We ran r2SCAN meta-GGA on CaPdCuGa₂(100) [I4̄m2] (d_slab = 8.5 Å) and found that its surface energy γ is 1.06 J/m².
We ran DFT (PBEsol) on NbNiSi(001) [Pnma] (d_slab = 3.5 Å) and found that its WF is 4.19 eV.
We ran r2SCAN meta-GGA on TaVCrC2 [R3m] and found that its lattice parameter a is 2.993 Å and its lattice parameter c is 20.60 Å.
When Ni₂Cu₁₃ [P1̄] is calculated with DFT (PBEsol), the volume per atom is 11.2 Å^3/atom.
We ran HSE06 hybrid DFT on Co substituting for Fe in FePt2Ni [P4/mmm] (25% Co) and found that its near-Fermi-level density of states (DOS, window half-width ≈ 0.4 eV) is 0.255 states/eV per atom, its spin polarization near EF is -18.50 %, its total magnetization of the cell is 20.7 μ_B and its largest single-site spin moment (m_max) is 3.709 μ_B.
When Sr3NiPtO6 [R-3c] is calculated with DFT (PBEsol), the largest single-site spin moment (m_max) is 1.500 μ_B.
When Pd₃Te₄ [I4₁/amd] is calculated with r2SCAN meta-GGA, the lattice parameter a is 7.946 Å and the lattice parameter c is 11.27 Å.
We ran r2SCAN+D3(BJ)-ATM on a neutral vacancy on the chlorine sublattice in a sheet of AgBrCl (36-atom simulation cell, with respect to the elemental phases) (remark: doubtful: it includes the strain energy of another functional's geometry) and found that its defect formation enthalpy ΔHf is 0.98 eV.